We ran HSE06 hybrid DFT on lead copper scandium sulfide (PbCuScS3) [#11] and found that its theoretical band gap is 1.9 eV.
When strontium bismuth tantalum oxide (Sr2BiTaO6) [#12] is calculated with HSE06 hybrid DFT, the theoretical least direct gap is 3.59 eV.
When intermetallic ErMgGa3 [#74] is calculated with DFT (PBEsol), the mean linear thermal expansion at 300 K in the full quasi-harmonic approximation by PBEsol is 20.5 10⁻⁶/K, the share of the positive part of the expansion at 300 K that modes with a negative Grüneisen parameter cancel, by PBEsol is 0.0 % and the mismatch with 21 × 10⁻⁶/K of the mean linear thermal expansion at 300 K by PBEsol is 2.5 10⁻⁶/K.
We ran r²SCAN, of the electrons alone on OsPS [P21/c] and found that its refractive index is 3.892 and its birefringence is 0.151.
When wurtzite SZn [#186] (temperature: 300, bands: hse06, carriers: holes, doping: 19) is calculated with AMSET (r²SCAN's bands fitted to HSE06's, with spin-orbit coupling), the mobility of holes at 300 K by AMSET along the second-best axis is 25 cm²/(V s), the share of polar phonons in the pure crystal's scattering of holes at 300 K is 91 %, the rate at which polar phonons scatter holes in the pure crystal at 300 K is 63.7 per ps, the conductivity with 10¹⁹ holes per cm³ at 300 K by AMSET is 32 S/cm and the Seebeck coefficient with 10¹⁹ holes per cm³ at 300 K by AMSET is 343 μV/K.
We ran r²SCAN+rVV10 on Cs2GeSbAs [C2/m] and found that its magnetic moment is 0.0 μB/atom.
We ran r²SCAN+rVV10, averaged at 300 K on Ba3H4N2 [#166] and found that its mean hole mass is 1.94 mₑ.
When orthorhombic Ag2CrO4 is calculated with DD-r²SCANH with spin-orbit coupling, the excess of the least direct gap over the band gap by DD-r2SCANH is 0.12 eV.